nickel selenide in No. 129 | PBE+D3(BJ) | lattice constant a 3.592 Å | lattice constant c 5.161 Å | density 6.866 g/cm³ | mean distance to the nearest neighbour 2.356 Å | mean spacing of the layers 5.161 Å [experiment: NiSe (phase not stated): density 7.2 g/cm³ (300 K)]
NbMn in No. 166, (10$\bar{1}$0) facet, film 6.0 angstroms in thickness | PBE (remark: doubtful) | work function 4.00 eV
B2 CoAl in Pm-3m, (110) surface, 7.9 Å film | PBEsol | density of states within about 0.2 eV of the Fermi level 0.693 states/eV per atom
Cd$_6$ZnS$_7$ in No. 146, neutral vacant Cd site (Va$_{Cd}$) (site 2 of 2), calculated in a cell of 28 atoms | PBEsol (remark: doubtful: the moment doesn't fit the electron count, so bands are partly filled on this k-mesh) | net spin moment of the cell 1.248 μB | largest spin moment on one atom 0.133 μB